Computed values

Compound, Space group, Theory, ε_1 at 633 nm, ε″(633 nm)
Sc2MoRh5B2, P4/mbm, r²SCAN, 11, 20
CaSn2Te4, Cmcm, r2SCAN+rVV10, 10, 17
tetragonal Al4Au3Y2Zn, No. 115, r²SCAN, -3.5, 9.2
monoclinic Al3Pt2Sr, No. 12, r²SCAN, -11, 11
rhombohedral Al9Mg5, No. 166, r²SCAN, -37, 26
hexagonal AlNi6Ta, No. 194, r²SCAN, 5.0, 36
CrGa2, P4/mmm, r²SCAN, 22, 19
tetragonal Ce2O2Sb, No. 139, r²SCAN, 5.0, 7.3